Computed values

We ran PBEsol on KGeO₂H [Cmcm] and found that its volumetric mass density is 2.105 g cm⁻³, its mean nearest-neighbor separation is 1.818 Å, its lattice parameter along the a axis is 6.640 Å, its cell length b is 9.144 Å, its lattice parameter c is 7.521 Å and its avg. NN distance at the Ge site (3 neighbors) is 1.638 Å.